DFT results

Calculations on KHgAsCl6 in P312 with r²SCAN+rVV10 yield a conduction-band density-of-states effective mass of 0.95 m_e, a CB effective density of states at 300 K of 2.3e+19 cm⁻³, an energy offset of the second conduction band from the first of 0.92 eV, an effective mass (holes) of 5.2 m_e, an effective hole mass for density of states calculations of 4.9 m_e and a hole effective density of states (Nv) at 300 K of 2.8e+20 cm⁻³.
With DFT-r2SCAN, we obtain for Mg₄Ag₄Zn₃ intermetallic in I4/mmm, No. 139 a λ_dip (reflectance) of 660 nm and a R at the reflectance dip of 73 %.